{"formula": "CdMn2UO6", "sg": "Ibca", "xc": "r²SCAN+U", "net magnetic moment μ [Bohr magnetons per atom]": 0.00}
{"formula": "BaCu3Ga5", "sg": "R-3m", "xc": "r2SCAN", "formation energy from the elements [eV atom⁻¹]": -0.18}
{"formula": "CaCu3SnTc3O12", "sg": "P21/m", "xc": "r²SCAN+U", "magnetisation with non-collinear order allowed [T]": 0.10, "resultant moment per magnetic site with spin orientations relaxed [μ_B]": 0.29}
{"formula": "MnNi2", "sg": "Immm", "xc": "r²SCAN+rVV10", "net magnetic moment μ [Bohr magnetons per atom]": 0.00}